Calculated properties

1. SrTe3O8 (space group P42/m), N on O's site, site 4j at 0.32 0.95 0, in the growth that favours it most: r2SCAN with HSE06 band edges (remark: further charges may be stable) formation energy (charge +3, Fermi level at VBM) 0.87 eV, formation energy (charge +2, Fermi level at VBM) 2.35 eV, formation energy (charge +1, Fermi level at VBM) 3.14 eV, formation energy (charge 0, Fermi level at VBM) 4.19 eV, formation energy (charge -1, Fermi level at VBM) 5.57 eV
2. Li5ReO6 (space group C2/m), interstitial Li, in the growth that favours it most: r2SCAN with HSE06 band edges (remark: further charges may be stable) formation energy (charge +1, Fermi level at VBM) -2.45 eV, formation energy (charge 0, Fermi level at VBM) 0.30 eV